r2SCAN+D3(BJ) run on InAl4P4As (space group I-4, #82) (remark: doubtful: it includes the strain energy of another functional's geometry) finished: formation energy from the elements = -0.64 eV per atom
GGA-PBEsol run on scandium manganese silicide (ScMnSi) (space group P4/nmm, #129) finished: incompressibility = 120 GPa